First-principles data

Formula  Symmetry  Case  Functional  Remark  Result
TlAgCdTe2 (001) surface  Pnma, no. 62  -  the study of adsorption in HSE06+D4 (starting from r²SCAN+rVV10's structures)  -  adsorption energy of sulfur from HSE06 with the D4 dispersion correction 0.50 eV
Ag2BeSnSe4 (110) surface  I-4, no. 82  -  the study of adsorption in HSE06+D4 (starting from r²SCAN+rVV10's structures)  -  adsorption energy of sulfur from HSE06 with the D4 dispersion correction -0.33 eV
TlIn7P8  P3m1  (10-10) surface  the study of adsorption in HSE06+D4 (starting from r²SCAN+rVV10's structures)  on one of two sides that nearly tie  adsorption energy of sulfur from HSE06 with the D4 dispersion correction 0.01 eV; E_ads(O) − E_ads(S) (HSE06+D4) 0.94 eV
BaSr3Te2Se2  P4/nmm  (001) surface  the study of adsorption in HSE06+D4 (starting from r²SCAN+rVV10's structures)  -  adsorption energy of sulfur from HSE06 with the D4 dispersion correction 0.44 eV